First-principles data

With PBEsol, we obtain for orthorhombic NiPt₃S₄ [Fmmm, No. 69] an enthalpy of mixing ΔH_mix from the P42/mmc end members PtS and NiS of 10.87 meV/atom.